DFT results

* amorphous Ti85Ta15 oxide: r2SCAN meta-GGA (remark: a learned potential made the glass) static dielectric constant 32.4
* glassy ZnHfOx (Zn:Hf = 76:24): r2SCAN+rVV10 (remark: a learned potential made the glass) density 6.675 g/cm³, Young's modulus 96.4 GPa, mean coordination of the cations 4.64, mean bond length 2.019 Å, formation energy -2.20 eV/atom
* glassy As–Sb–Se (31 at.% As, 15 at.% Sb and 54 at.% Se): r2SCAN+rVV10 (remark: a learned potential made the glass) density 4.768 g/cm³, Young's modulus 15.9 GPa, mean coordination 2.49, mean bond length 2.512 Å, formation energy -0.0789 eV/atom
* glassy SiPOx (Si:P = 80:20): r2SCAN with HSE06's shift (remark: a learned potential made the glass) theoretical Tauc gap 7.84 eV, refractive index at 633 nm 1.473
* amorphous Sn68In19Hf13 oxide: r2SCAN with HSE06's shift (remark: a learned potential made the glass) refractive index at 633 nm 2.079
* amorphous Ti71Al29 oxide: r2SCAN meta-GGA (remark: a learned potential made the glass) static dielectric constant 20.8
* amorphous Zn44In30Ga26 oxide: r2SCAN meta-GGA (remark: a learned potential made the glass) static dielectric constant 13.9
* amorphous Al59Si22Zr19 oxynitride with 7% N: r2SCAN meta-GGA (remark: a learned potential made the glass) static dielectric constant 9.74
* glassy Ge–Sb–Se (25 at.% Ge, 9 at.% Sb and 66 at.% Se): r2SCAN+rVV10 (remark: a learned potential made the glass) density 4.305 g/cm³, Young's modulus 15.3 GPa, mean coordination 2.61, mean bond length 2.431 Å, formation energy -0.201 eV/atom
* amorphous In57Zn38Si5 oxide: r2SCAN+rVV10 (remark: a learned potential made the glass) density 6.310 g/cm³, Young's modulus 104 GPa, mean coordination of the cations 5.01, mean bond length 2.081 Å, formation energy -1.77 eV/atom
* glassy Ge–Te–Se (35 at.% Ge, 50 at.% Te and 15 at.% Se): r2SCAN with HSE06's shift (remark: a learned potential made the glass) refractive index at 1550 nm 4.085
* glassy Ge–Te–Se (43 at.% Ge, 37 at.% Te and 20 at.% Se): r2SCAN with HSE06's shift (remark: a learned potential made the glass) refractive index at 1550 nm 4.008
* glassy hafnium silicon oxide (Si/(Hf+Si) = 0.47): r2SCAN with HSE06's shift (remark: a learned potential made the glass) theoretical Tauc gap 5.79 eV, refractive index at 633 nm 1.804
* glassy zirconium titanium hafnium oxide (Ti/(Zr+Ti+Hf) = 0.25, Hf/(Zr+Ti+Hf) = 0.2): r2SCAN meta-GGA (remark: a learned potential made the glass) static dielectric constant 24.0
* glassy Al0.5Si0.35La0.15Ox: r2SCAN meta-GGA (remark: a learned potential made the glass) formation energy -3.152 eV/atom
* glassy Ge–Te–Se (35 at.% Ge, 27 at.% Te and 38 at.% Se): r2SCAN with HSE06's shift (remark: a learned potential made the glass; this method failed a lab check: Tauc gap, between like materials) theoretical Tauc gap 0.894 eV
* glassy As–Sb–Se–S (8 at.% As, 31 at.% Sb, 10 at.% Se and 51 at.% S): r2SCAN+rVV10 (remark: a learned potential made the glass) density 4.105 g/cm³, Young's modulus 19.1 GPa, mean bond length 2.481 Å, formation energy -0.163 eV/atom
* glassy Hf0.44Al0.23Ta0.18Zr0.15Ox: r2SCAN meta-GGA (remark: a learned potential made the glass) static dielectric constant 17.4
* amorphous Si22Ge20Te58: r2SCAN+rVV10 (remark: a learned potential made the glass) density 4.730 g/cm³, Young's modulus 22.0 GPa, mean coordination 2.83, mean bond length 2.582 Å, formation energy 0.0395 eV/atom
* glassy Ge–S (42 at.% Ge and 58 at.% S): r2SCAN meta-GGA (remark: a learned potential made the glass) static dielectric constant 11.4
* glassy Zn0.69In0.24W0.07Ox: r2SCAN with HSE06's shift (remark: a learned potential made the glass) refractive index at 633 nm 2.109
* glassy SnGaOx (Sn:Ga = 79:21): r2SCAN meta-GGA (remark: a learned potential made the glass) static dielectric constant 13.4
* amorphous Ge29As5Te66: r2SCAN+rVV10 (remark: a learned potential made the glass) density 5.361 g/cm³, Young's modulus 20.6 GPa, mean coordination 2.72, mean bond length 2.671 Å, formation energy 0.0664 eV/atom
* glassy Zn0.56Mg0.26Si0.18Ox: r2SCAN meta-GGA (remark: a learned potential made the glass) static dielectric constant 11.2